## amorphous SiO$_{2}$ with 4.1 × 10¹⁴ Si-CH$_{3}$ groups/cm², etch step (*O)3Si(CH3) + HF(g) + NH3(g) → (*O)3SiF + CH4(g) + NH3(g) (HF replacing CH3, with NH3 as the proton's relay), initial coordination shell of the reacting Si: 3 O at 1.62, 1.64 and 1.67 Å plus 1 C at 1.85 Å, scissile bond 1.85 Å, supercell area 1.45 nm²
rev-vdW-DF2//r2SCAN+rVV10 results
remark: not checked against measurements; one patch of a glass that a learned potential made; one site of one small amorphous model
energy change on co-adsorbing the two unreacted molecules (negative means bound): -1.08 eV

## Si(100) 2×1 with both atoms of every dimer bearing one H, etch step (*Si)2(*SiH)SiF + HF(g) + H2O(g) → (*Si)2SiF2 + *SiH2 + H2O(g) (HF breaking the Si-Si dimer bond, with H2O as the proton's relay), 1.18 nm² supercell
ωB97M-V//r2SCAN+rVV10 results
remark: not checked against measurements
total co-adsorption energy of the two molecules in the initial state, negative for binding: -0.77 eV
energy of the separated products relative to the separated reactants: -1.64 eV
E(adsorbed products) − E(separated reactants): -1.87 eV
ΔE$_{des}$ of the gaseous product: 0.23 eV